Compound; Case; Theory; Remark; Zr-As bond length (4 nearest As atoms) [Å]; Stretching force constant between zirconium and each of its 4 nearest arsenic atoms [eV/Å²]
cubic gallium monoarsenide; zirconium replacing gallium, neutral, 1 unpaired electron; HSE06; from a small supercell, whose images affect the defect strongly; 2.60; 8.2